DFT results

Q: What does PBEsol on rescaled r2SCAN geometries give for cleavage fracture on a (100) plane decorated with La_Mo substitutional defects in molybdenum (Mo) in Im-3m (Γ_La = 2.52 nm⁻² (1 per 4 primitive 2D cells), cell charge q = 0, cleaved between atomic planes spaced by 1.58 Å) (remark: not checked against measurements; may be of another magnetic state)?
A: The change in work of separation per La solute atom vs. the undoped crystal, without surface relaxation is -3.41 eV, the peak cohesive stress in unrelaxed cleavage, approximated by the stress at r2SCAN's peak-stress opening is 32.9 GPa and the estimated change in peak cohesive stress (σ_max − σ_max,pure)/σ_max,pure at the r2SCAN peak-traction opening is -22.1 %.